DFT results

[WC] α-MoTe₂ (remark: doubtful: it includes the strain energy of another functional's geometry): ΔE (vs. P21/m phase) = -2.71 meV atom⁻¹
[SevenNet-0 (machine-learned potential)] NaOH (space group R3m): ΔE (vs. P21/m phase) = 47.67 meV atom⁻¹